* (100) orthorhombic Pd₂Au₃In₈ surface (Cmmm), 9.2 Å film: DFT-HSE06 (remark: doubtful: it includes the strain energy of another functional's geometry) surface energy 0.58 J/m2
* ScHfIrPd (F-43m), (110) surface, 6.9 Å film: vdW-DF-C09 (remark: doubtful: it includes the strain energy of another functional's geometry) surface energy 1.94 J/m2
* rhombohedral Sc₃Rh₄Cu (R3̄m), neutral Sc antisite on the Rh site (ScRh) (14-fold site), 32-atom cell: vdW-DF2 density of states within about 0.4 eV of the Fermi level 0.437 states/eV per atom
* HgAs2 (P-3m1), (11-20) surface, 9.2 Å film: DFT-r2SCAN (remark: doubtful: it includes the strain energy of another functional's geometry) surface energy 0.07 J/m2
* tetragonal WCr₈ (I4/mmm): DFT-r2SCAN density of states within about 0.2 eV of the Fermi level 0.576 states/eV per atom
* (101) tetragonal V₂Ir₃Zn surface (P4/mmm), 10.7 Å film: DFT-PBEsol density of states within about 0.2 eV of the Fermi level 0.845 states/eV per atom
* cubic Ni₃In (Pm3̄m), Ga atom occupying an In lattice site (GaIn), 1 in 8: DFT-PBEsol density of states within about 0.4 eV of the Fermi level 1.118 states/eV per atom, spin polarisation near the Fermi level -27.76 %, net spin moment of the cell 5.703 μB, largest spin moment on one atom 0.279 μB
* tetragonal Ca₂HfPt₄Ga₃ (P4̄m2), neutral Pt-site vacancy (VPt) (site 1 of 3), 30-atom cell: HISS density of states within about 0.4 eV of the Fermi level 0.413 states/eV per atom
* (100) tetragonal AgCu₃ surface (P4/nmm), 4.1 Å film: DFT-r2SCAN (remark: doubtful) work function 4.22 eV
* rhombohedral Ti₂RhC (R3̄m), S atom occupying a C lattice site (SC), 1 in 7: r²SCAN+SOC (remark: doubtful: it includes the strain energy of another functional's geometry) substitution energy -0.05 eV
* tetragonal La₅GaAl₂ (I4/mcm), Sn atom occupying an Al lattice site (SnAl), 1 in 8: DFT-r2SCAN mean distance from the doped site to its 9 nearest neighbours 3.310 Å, change in volume per atom 0.965 %
* B20 FeSi, Os atom occupying a Fe lattice site (OsFe), 1 in 16: r²SCAN+rVV10 substitution energy 0.09 eV